{"formula": "wurtzite GaN", "sg": "P63mc", "case": "Cd on Ga's site next to a vacancy of Ga, net spin 2 μB at charge -2 and 1 μB at charge -3", "xc": "HSE", "remark": "the pair isn't bound at some charges", "charge-state transition level (-2/-3) referenced to the VBM [eV]": 2.11, "charge-state transition level (-2/-3) under the CBM [eV]": 1.10}
{"formula": "α-phase AlF₃(112̄0)", "case": "ligand transfer F* + HI → I* + HF, which hands I to a top Al atom (originally bonded to 5 F), 1.39 nm² cell", "xc": "rev-vdW-DF2//r²SCAN+rVV10", "remark": "not checked against measurements", "adsorption energy before reaction (negative if bound) [eV]": -0.50, "energy of the separated products relative to the separated reactants [eV]": 0.38, "reaction energy to the adsorbed products, referenced to the separated reactants, excluding desorption [eV]": -0.53, "product desorption energy [eV]": 0.91}
{"formula": "Si on Ga's site with added H near the interface of pseudomorphic Al0.25Ga0.75N on GaN(0001)", "case": "3.6 Å into the GaN from interface 1, the Ga face, (0001), of GaN against Al0.25Ga0.75N", "xc": "HSE", "remark": "one site in one model", "net spin magnetic moment in charge state 0 [Bohr magnetons]": 0.00}
{"formula": "amorphous Al2O3 on β-Ga2O3(-201)", "case": "O atom (bonded to 3 Al at 1.78 to 1.93 Å; 2.3 Å from the defect's centre; 4.3 Å into the amorphous Al2O3 from the interface) at an O vacancy (charge 0; 2.6 Å into the amorphous Al2O3 from the interface) in a stack", "xc": "PBEsol ΔSCF on HSE06 geometries", "remark": "atoms' shifts narrowly missed their lab check; one small model of the interface; the glass has partly ordered; includes this model's interface dipole", "O 1s binding-energy shift (ΔEB) with respect to the average line in the β-Ga₂O₃ without the defect [eV]": -0.49, "initial-state part of the O 1s shift (relative to the mean line inside the β-Ga2O3 without the defect) [eV]": -1.08, "final-state (screening) part of the O 1s shift (relative to the mean line inside the β-Ga2O3 without the defect) [eV]": 0.59}
{"formula": "amorphous mixed oxide of indium, gallium and zinc in the atomic proportions 1:2:1", "case": "In atom (with a share of the trapped electrons; neighbours O at 2.25, 2.26, 2.29 and 2.61 Å; nearest metal Ga at 2.73 Å; 2.8 Å from the defect) at interstitial H (charge -1; as a hydroxyl; nearest metals Ga at 2.5 Å, Ga at 2.5 Å, Ga at 2.8 Å, In at 2.8 Å and In at 3.0 Å)", "xc": "r²SCAN ΔSCF", "remark": "not checked against measurements; a learned potential made the glass; it may ionize in a larger cell; metals trap two of the electrons, and in HSE06 such forms are almost never as stable as charge +1; includes a lasting rearrangement of the glass; without the cell's charged background, about 0.2 eV higher per unit of positive charge", "In 3d core-level binding energy shift relative to the In average in the defect-free film [eV]": -0.36}
{"formula": "Ga-Zn-O in the amorphous phase (Ga:Zn at. ratio 1:1)", "case": "Zn atom (bonded to 4 O; 3.67 Å from the defect) at interstitial H (charge -1; as H on metal; nearest metals Zn at 1.7 Å, Zn at 1.7 Å, Zn at 3.2 Å, Ga at 3.3 Å and Ga at 3.3 Å)", "xc": "r²SCAN", "remark": "such values missed their lab check; a learned potential made the glass; usually not the lowest form at this charge; the sign means little, as η is near 1", "QCC C_Q for Zn-67 [MHz]": 18.3, "quadrupolar asymmetry": 0.97}
{"formula": "cubic yttrium oxide", "sg": "Ia3̄, #206", "case": "Sb_Y, charge -3, spin 1/2, on the Y site with 6 O at a mean 2.28 Å, about C2 symmetry, nucleus: Y with 6 O at 2.15 to 2.36 Å, 3.67 Å from the atom with the most spin, mean of 2 alike", "xc": "DD-PBE0 on HSE06 geometries", "remark": "this charge is never the stable one; the isotropic part lacks core polarization", "⁸⁹Y Fermi contact coupling a_iso [MHz]": -2.82, "anisotropic ⁸⁹Y hyperfine parameter b (A∥ = a + 2b) [MHz]": -0.83}
{"formula": "reaction 2 Co(tmeda)Cl2(g) + 13 AlH3(N(CH3)3)(g) → Co2Al9(s) + 4 AlCl(g) + 13 N(CH3)3(g) + 4 C2H4(g) + 4 HCN(g) + 51/2 H2(g)", "case": "tmeda: tetramethylethylenediamine", "xc": "ωB97M-V with measured sublimation enthalpies and rev-vdW-DF2's formation energy of the solid", "remark": "this method missed its lab check", "heat of reaction at 298 K (ΔH) [eV]": 11.22}
{"formula": "gaseous SnCl3(NEt2)", "case": "name: trichloro(diethylamido)tin", "xc": "G0W0@ωB97X-D3(BJ)//ωB97X-D3(BJ)", "IE of occupied level 1, numbered from the top with degenerate levels merged [eV]": 9.2}
{"formula": "Hf₀.₅Zr₀.₅O₂:Sn (Pca2₁, Sn on 6.25% of cation sites)", "case": "(111) film at +2% biaxial strain, one quasi-random Hf15Zr15Sn2O64 cell, lowest unconstrained path found for polarization reversal in 32 formula units", "xc": "r²SCAN+rVV10", "V‡ per cation site [Å3]": 34.05, "calculated VBM–CBM gap (at the transition state) [eV]": 4.5}
{"formula": "a rearranged form of α-cristobalite SiO2(101) with NH2, after adsorbing 2.5 HF per nm²", "case": "1.63 nm² cell", "xc": "r²SCAN+rVV10", "remark": "from a provisional projection; the surface is metastable, as it has a lower form", "mean ICOHP in the starting surface of the silicon–oxygen back bonds that remain intact, surface Si subsequently bonded to 1 added F [eV]": -8.87, "post-modification mean ICOHP of surviving back bonds to O at surface Si bonded to 1 added F [eV]": -9.18}
{"formula": "amorphous mixed oxide of indium, gallium and zinc in the atomic proportions 3:1:2", "case": "Zn atom (bonded to 5 O; 3.78 Å from the defect) (the lower in shift of 2 such) at an O vacancy with one H 2.8 Å away (charge -1; as H on metal; the missing O was bonded to 2 In, 1 Ga and 1 Zn; the metals nearest to the vacant site are In at 1.5 Å, In at 2.1 Å, Zn at 2.2 Å, Ga at 2.2 Å and Ga at 3.4 Å)", "xc": "r²SCAN", "remark": "not checked against measurements; a learned potential made the glass; metals trap two of the electrons, and in HSE06 such forms are almost never as stable as charge +1; without the cell's charged background, about 0.2 eV higher per unit of positive charge; with the core hole its sign may differ", "Zn 1s binding energy shift in the initial-state approximation, relative to the Zn mean in the pristine film [eV]": -0.16, "Zn 1s binding energy shift without final-state effects, relative to the same atom in the absence of the defect [eV]": 0.06}